{"formula": "hexagonal lanthanum sesquioxide", "sg": "P-3m1, No. 164", "case": "defect pair of a lanthanum-site vacancy and hafnium replacing lanthanum, charge -3, spin 1/2, about C1 symmetry, nucleus: La with 7 O at 2.39 to 2.74 Å, 3.88 Å from the atom with the most spin", "xc": "HSE06", "remark": "not fully relaxed; probably depends on the cell's size; the isotropic part lacks core polarization", "¹³⁹La isotropic hyperfine coupling constant [MHz]": 5.05, "anisotropic ¹³⁹La hyperfine coupling constant b (A∥ = a + 2b) [MHz]": 7.51}